amorphous SiO2 with 4.1 OH/nm², reaction O-[C5H13O2Si]* + Hf(OtBu)4 → O-Hf(OtBu)3* + [C5H13O2Si]OtBu (Hf(OtBu)4 = tetrakis(tert-butoxo)hafnium) at a full inhibitor layer of trimethoxy(propyl)silane (bound by Si(nPr)(OMe)3 + H* → SiC5H13O2* + CH4O; 2.8 per nm²), 1.45 nm² of surface per supercell | optB88-vdW//r2SCAN+rVV10 (remark: not checked against measurements; from a constrained structure, not a true saddle; one patch of a glass that a learned potential made; the slab has a lower form) | ETS relative to the separated reactants: 4.11 eV | activation barrier from the adsorbed state: 5.37 eV